First-principles data

- Cu2HfTe2Se (C2/m, no. 12): DFT-r2SCAN d_NN(Cu–Se) 2.43 Å, d_NN(Cu–Te) 2.55 Å, d_NN(Hf–Te) 2.76 Å